Computed values

compound  space group  system  method  result
Zn4S2TeSe  P-4m2  -  PET-OMat-S (machine-learned potential)  bulk modulus K 57 GPa
Co₅Ni  P2/m  +0.75% biaxial strain in the (001) plane  PBEsol  net spin moment 1.46 μB/atom